Simulation summary

transition-state theory on r²SCAN-D4//PBE0-D3(BJ) with Lindemann falloff run on gas-phase reaction AlH2(dmap) → AlH(CH3N(CH3)CH2CH(CH2)O) + H2, dmap: 1-dimethylamino-2-propoxide (remark: the same calculation in ωB97M-V missed its lab check on main-group rates) finished: log10 k(T, p) in s⁻¹ for T = 300 °C, p = 100 Pa, bath gas N2 = -9.4
r²SCAN-D4/SMD//B3LYP-D4 run on Si–N bond cleavage in Si(NH2)3-N(CH3)2 (a cluster model of SiCN) by OH⁻ in aqueous solution, 3 extra explicit H2O, [etchant] = 1 M, associative pathway (remark: this method missed its lab check; ωB97M-V's Si-N barriers are far below those from measured etch rates) finished: effective activation Gibbs energy at 25 °C (maximum rise above the lowest preceding minimum, reactants included) = 58.9 kJ mol⁻¹, log10(k_Eyring/s⁻¹) per bond at 25 °C with 1 mol/L etchant = 2.5